DFT results

Sn_6 cluster on 1L-MoS₂, no reaction with the surface / rev-vdW-DF2 (remark: the same calculation in r2SCAN+rVV10 missed its lab check) / energy of the heaped or upright form less the flat-lying form -1.14 eV
P(NMe2)3 adsorbed on α-cristobalite SiO2(101) with 4.9 single silanols per nm², molecular adsorbate, areal density 0.61 nm⁻² / r2SCAN+rVV10 / deformation energy of the surface 0.23 eV / deformation energy of the adsorbate 0.09 eV / interaction energy of the deformed adsorbate and surface -1.31 eV / nonlocal dispersion term of the adsorption energy -0.44 eV
MoO₂Cl₂ adsorbed on Cl-precovered Mo(110) with 5.3 Cl atoms per nm², 1.12 nm² surface supercell / rev-vdW-DF2 (remark: the layer rearranges into a higher form than its reference, and a lower one may exist; an adsorbed state may be short-lived; it may split as it lands) / shortest bond from adsorbate Mo to surface Mo 2.53 Å / shortest bond from adsorbate Cl to surface Mo 2.59 Å / shortest bond from adsorbate O to surface Mo 2.06 Å / longest Mo-Cl bond length within the adsorbate 2.44 Å / longest Mo-O bond length within the adsorbate 2.13 Å
CH₃CH₂C(O)CCHCHC(ads) on Co(0001) / RPBE//rev-vdW-DF2 (remark: the same calculation in rev-vdW-DF2 missed its lab check) / formation energy (against CH4(g), H2O(g) and H2(g)) 9.73 eV